Simulation summary

compound  space group  theory  remark  result
Fr₅CuO₂Se  P4/mmm, #123  r2SCAN+rVV10  -  mean Bader basin volume (Fr) 42.2 Å³; mean Bader basin volume (Cu) 26.1 Å³; mean Bader basin volume (O) 16.5 Å³; mean Bader basin volume (Se) 51.7 Å³
LiBeAsO₄  I-4, #82  HSE06  -  calculated band gap 6.62 eV
TiCuSi₂  P4/nmm, #129  r2SCAN  -  quadrupole coupling size (Cu) 3.72 MHz; highest NQR line (Cu) 1.86 MHz
Tl4Y3NpTe8  R-3m  r2SCAN+rVV10  -  calculated band gap 0.89 eV
TaPd2Zn  P4/mmm  r2SCAN  -  resistivity times mean free path along worst axis 11.3 ×10⁻¹⁶ Ω m²
HgGaSCl  P3m1, #156  r2SCAN+rVV10  -  hole mass (in the ab plane) 0.48 m_e; hole mass (along c) 1.6 m_e
Ta₄FeCu  P4/mcc, #124  r2SCAN  -  volume 15.8 Å³/atom
RbAgZrTe2S  P21/m  r2SCAN+rVV10  -  energy above hull 0.0 meV/atom; cohesive energy 4.16 eV/atom; density 5.49 g/cm³; formation energy with spin-orbit coupling -1.147 eV/atom
PmAsO₄  I4₁/amd, #141  r2SCAN  -  nearest neighbours (As–O) 1.69 Å; nearest neighbours (Pm–O) 2.39 Å
Ni₅Ge  Cmme, #67  r2SCAN  -  volume 10.9 Å³/atom
Sr₂AgCl₆  P2₁/c, #14  r2SCAN+rVV10  -  mean Bader charge (Ag) 0.80 e; mean Bader charge (Sr) 1.65 e; mean Bader charge (Cl) -0.68 e
Ca₂FeB₁₀  Pbam, #55  r2SCAN  -  field gradient Vzz (Ca) 1.02 ×10²¹ V/m²; field gradient's asymmetry (Ca) 0.70; quadrupole coupling size (Ca) 1.01 MHz; highest NQR line (Ca) 0.205 MHz; field gradient Vzz (Fe) -3.90 ×10²¹ V/m²; field gradient's asymmetry (Fe) 0.86
MgAg14In  Amm2  r2SCAN  -  nearest neighbours (Ag–Ag) 2.89 Å; nearest neighbours (Ag–In) 2.89 Å; nearest neighbours (Mg–Ag) 2.90 Å
Ca₂Pt₄Ga₃Si  P-4m2, #115  r2SCAN  -  permittivity at 633 nm (ε1) -12; permittivity at 633 nm (ε2) 16
K3Nd(PO4)2  P21/m  r2SCAN  -  hole mass (at 2° from a) 7.6 m_e; hole mass (along b) 10 m_e; hole mass (at 2° from the normal to the ab plane) 27 m_e
Ti₃Pt₅  Ibam, #72  r2SCAN  metallic, and in good metals electrons carry most of the heat  bulk over shear modulus 2.86; longitudinal sound speed 4.63 km/s; transverse sound speed 2.26 km/s; mean sound speed 2.54 km/s; Debye temperature 304 K; minimum lattice thermal conductivity 0.82 W/(m K)
Nb₂RhIrSn₂  Pm, #6  r2SCAN  -  electrons per atom (filled shells, Sn 5s) 1.3; band centre from the valence band top (filled shells, Sn 5s) -7.68 eV; electrons per atom (filled shells, Sn 5p) 2.9; band centre from the valence band top (filled shells, Sn 5p) -2.69 eV
ZnIn₂Se₂S₂  P1, #1  r2SCAN+rVV10  -  bulk over shear modulus 1.95; longitudinal sound speed 3.73 km/s; transverse sound speed 2.06 km/s; mean sound speed 2.29 km/s; Debye temperature 233 K; minimum lattice thermal conductivity 0.51 W/(m K)
BaMg₂Pt₃  P6/mmm, #191  r2SCAN  -  electrons per atom (filled shells, Ba 5p) 6.0; band centre from the Fermi level (filled shells, Ba 5p) -13.57 eV; electrons per atom (filled shells, Pt 5d) 9.4; band centre from the Fermi level (filled shells, Pt 5d) -3.07 eV
La₂Pd₃PtSb₄  P-4m2, #115  r2SCAN  -  interband ε2 (0.5 eV) 60; interband ε2 (0.75 eV) 48; interband ε2 (1 eV) 28; interband ε2 (1.25 eV) 17; interband ε2 (1.5 eV) 14; interband ε2 (2 eV) 17
Pt5CdSb  P4/mmm  r2SCAN  -  resistivity times mean free path along worst axis 15.0 ×10⁻¹⁶ Ω m²
C₁₂H₉ClMnN₈  P-1, #2  r2SCAN+rVV10 shifted to the HSE06 gap  -  refractive index at long wavelengths 1.92; electronic permittivity 3.69; refractive index at 589 nm 2.02; birefringence at long wavelengths 0.520; birefringence at 589 nm 0.642; onset of direct absorption at 1 per μm 2.33 eV
Er₃Cu₄Sn₄  C2/m, #12  r2SCAN  -  states at the Fermi level 0.21 per eV per atom
NaCeSiS4  P21/m  r2SCAN shifted to the HSE06 gap  -  onset of direct absorption at 1 per μm 3.55 eV; calculated onset above band gap 0.10 eV; onset of direct absorption at 10 per μm 5.67 eV; direct absorption at 589 nm 0.00 per μm; efficiency of an ideal solar cell 0.5 μm thick by direct absorption 0.5 %
LaAu4Sb  F-43m  r2SCAN  -  plasma frequency 1.38 eV; rms Fermi velocity 3.16 ×10⁵ m/s; resistivity times mean free path 84.1 ×10⁻¹⁶ Ω m²
NaCo₂F₅  Cmcm, #63  r2SCAN+U  -  mean Bader basin volume (Na) 8.9 Å³; mean Bader basin volume (Co) 9.7 Å³; mean Bader basin volume (F) 14.7 Å³
Tl₂RuBr₂Cl₄  C2/m, #12  HSE06  -  calculated band gap 1.26 eV
LaPtH5  C2/c  r2SCAN  -  electrons per atom (filled shells, La 5d) 1.8; band centre from the Fermi level (filled shells, La 5d) -4.32 eV; electrons per atom (filled shells, La 4f) 0.2; band centre from the Fermi level (filled shells, La 4f) -3.17 eV; electrons per atom (filled shells, Pt 5d) 8.8; band centre from the Fermi level (filled shells, Pt 5d) -5.16 eV
Ti₂Ni₃Cu₂  C2/m, #12  r2SCAN  -  mean Bader charge (Ti) 1.40 e; mean Bader charge (Ni) -0.55 e; mean Bader charge (Cu) -0.57 e
LiThPt  P4/nmm, #129  r2SCAN  -  mean Bader charge (Li) 0.84 e; mean Bader charge (Th) 1.62 e; mean Bader charge (Pt) -2.46 e
Y₄CuPSe₂  P2/m, #10  r2SCAN  -  electrons per atom (filled shells, Y 4d) 2.1; band centre from the Fermi level (filled shells, Y 4d) -2.77 eV; electrons per atom (filled shells, Cu 3d) 9.7; band centre from the Fermi level (filled shells, Cu 3d) -3.32 eV; electrons per atom (filled shells, P 3p) 4.0; band centre from the Fermi level (filled shells, P 3p) -3.08 eV
K₄Ru₂OBr₁₀  I4/mmm, #139  r2SCAN+rVV10 shifted to the HSE06 gap  -  onset of direct absorption at 10 per μm 1.70 eV; efficiency of an ideal solar cell 0.5 μm thick by direct absorption 25.5 %